Calculated properties

| crystal | system | functional | remark | result |
|---|---|---|---|---|
| the aqueous equilibrium [V(H2O)6]³⁺ + H3SiO4⁻ ⇌ [V(H3SiO4)(H2O)5]²⁺ + H2O | ligand, in any protonation state: silicate | PBE0-D3(BJ)/SMD//B3LYP-D4 with no outer waters | the same calculation in ωB97M-V/SMD missed its lab check; the method's mean absolute error on like measurements is 10.0 log units | log K for binding at 25 °C 22.0 |
| reaction [Ce(H3SiO4)(H2O)7]²⁺ + H3SiO4⁻ ⇌ [Ce(H3SiO4)2(H2O)6]⁺ + H2O in aqueous solution | ligand, in any protonation state: silicate | r2SCAN-D4/SMD//B3LYP-D4 with no outer waters | the same calculation in ωB97M-V/SMD missed its lab check; the method's mean absolute error on like measurements is 10.1 log units; Ce's f orbital was held fixed, which can move it by several kJ/mol | log K for binding at 25 °C 10.1 |
| [Ir(H2O)6]³⁺ + C3H3N2⁻ ⇌ [Ir(C3H4N2)(OH)(H2O)4]²⁺ + H2O in water | ligand, in any protonation state: pyrazole | LC-ωPBE-D3(BJ)/SMD//B3LYP-D4 with no outer waters | the same calculation in ωB97M-V/SMD missed its lab check; the method's mean absolute error on like measurements is 10.4 log units | log K for binding at 25 °C 36.1 |
| the aqueous equilibrium [Zn(H2O)6]²⁺ + C4H13N3 ⇌ [Zn(C4H13N3)(H2O)3]²⁺ + 3 H2O | ligand, in any protonation state: diethylenetriamine | ωB97M-V/SMD//B3LYP-D4 with 12 explicit outer waters plus a DLPNO-CCSD(T) correction found without them | the same calculation in ωB97M-V/SMD missed its lab check; the method's mean absolute error on like measurements is 2.3 log units | log K for binding at 25 °C 13.7 |
| the aqueous equilibrium [Sn(C3H4N2)(H2O)3]²⁺ + C3H4N2 ⇌ [Sn(C3H4N2)2(H2O)2]²⁺ + H2O | ligand, in any protonation state: imidazole | r2SCAN-D4/SMD//B3LYP-D4 with 12 explicit outer waters | the same calculation in ωB97M-V/SMD missed its lab check; the method's mean absolute error on like measurements is 2.9 log units | log K for binding at 25 °C 3.5 |
| ligand substitution in water ([Sc(C3H2O4)(H2O)4]⁺ + C3H2O4²⁻ ⇄ [Sc(C3H2O4)2(H2O)2]⁻ + 2 H2O) | ligand, in any protonation state: malonate | ωB97M-V/SMD//B3LYP-D4 with 12 explicit outer waters | this method missed its lab check; the method's mean absolute error on like measurements is 2.5 log units | log K for binding at 25 °C 4.4; standard Gibbs free energy change for the reaction at 25 °C -25.3 kJ/mol |
| ligand exchange in water (C2H8N2 + [Ir(H2O)6]³⁺ ⇌ [Ir(C2H8N2)(H2O)4]³⁺ + 2 H2O) | ligand, in any protonation state: ethylenediamine | ωB97M-V/C-PCM//B3LYP-D4 with no outer waters | the same calculation in ωB97M-V/SMD missed its lab check | log K for binding at 25 °C 39.7 |
| aqueous [Fe(C3H2O4)2(H2O)2]⁻ + C3H2O4²⁻ ⇌ [Fe(C3H2O4)3]³⁻ + 2 H2O | ligand, in any protonation state: malonate | PBE0-D3(BJ)/SMD//B3LYP-D4 with no outer waters | the same calculation in ωB97M-V/SMD missed its lab check; the method's mean absolute error on like measurements is 10.0 log units | log K for binding at 25 °C 12.6 |
| Cl⁻ binding to [RhCl2(H2O)4]⁺ in water (giving [RhCl3(H2O)3] + H2O) | - | DLPNO-CCSD(T)/CBS//B3LYP-D4 plus ωB97M-V/SMD solvation with no outer waters | the same calculation in ωB97M-V/SMD missed its lab check; the method's mean absolute error on like measurements is 9.5 log units | log K for binding at 25 °C 11.6 |
| [Cu(NH2OH)2(H2O)]⁺(aq) + NH2OH(aq) ⇌ [Cu(NH2OH)3]⁺(aq) + H2O | ligand, in any protonation state: hydroxylamine | PBE0-D3(BJ)/SMD//B3LYP-D4 with no outer waters | the same calculation in ωB97M-V/SMD missed its lab check; the method's mean absolute error on like measurements is 10.0 log units | log K for binding at 25 °C 0.8 |
| aqueous equilibrium [Pd(SO4)(H2O)3] + SO4²⁻ ⇌ [Pd(SO4)2(H2O)2]²⁻ + H2O | ligand, in any protonation state: sulfate | ωB97M-V/SMD//B3LYP-D4 with 12 explicit outer waters | this method missed its lab check; the method's mean absolute error on like measurements is 2.5 log units | log K for binding at 25 °C -2.8; standard Gibbs free energy change for the reaction at 25 °C 16.2 kJ/mol |
| the aqueous equilibrium [V(H2O)6]³⁺ + H2PO4⁻ ⇌ [V(H2PO4)(H2O)5]²⁺ + H2O | ligand, in any protonation state: phosphate | ωB97M-V/SMD//B3LYP-D4 with 12 explicit outer waters | this method missed its lab check; the method's mean absolute error on like measurements is 2.5 log units | log K for binding at 25 °C -0.3; standard Gibbs free energy change for the reaction at 25 °C 1.9 kJ/mol |